{"compound": "triclinic Ta₂WMoSe₈", "space_group": "P1", "system": "Sb replacing Se (SbSe) (site 7 of 8), 1 out of 16", "method": "rVV10", "substitution energy [eV]": 1.96}
{"compound": "tetragonal NpAsTe", "space_group": "P4/nmm", "method": "GGA-PBEsol", "density of states within about 0.4 eV of the Fermi level [states/eV per atom]": 2.227, "spin polarisation near the Fermi level [%]": 90.25, "largest spin moment on one atom [μB]": 3.402}
{"compound": "VSnSe4", "system": "S substituting for Se (next to 2 Sn and 1 V) in a sheet, 6.25% S", "method": "mBEEF", "density of states within about 0.4 eV of the Fermi level [states/eV per atom]": 0.358, "spin polarisation near the Fermi level [%]": 51.24, "net spin moment of the cell [μB]": 4.446, "largest spin moment on one atom [μB]": 1.601}
{"compound": "D019 WIr₃(101̄0)", "system": "14.3 Å slab", "method": "r2SCAN+D3(BJ)-ATM", "surface energy [J/m²]": 3.48}